r2SCAN0 gives AlGa7C6 in Pm (remark: doubtful: it includes the strain energy of another functional's geometry) a ΔH_mix relative to Al4C3 (R-3m) and Ga4C3 (R-3m) of 5.434 meV atom⁻¹.